Calculated properties

Pb₄CdSeSTe₃ (Cm) by DFT-r2SCAN => hole eff. mass (directional harmonic avg.) 0.209 m₀, mixing energy relative to Pb₄CdSe₂Te₃ and Pb₄CdS₂Te₃ in the Cm structure 4.051 meV atom⁻¹
Ba₄Bi₂S (C2/m) by r²SCAN+SOC (remark: doubtful) => hole eff. mass (directional harmonic avg.) 0.356 m₀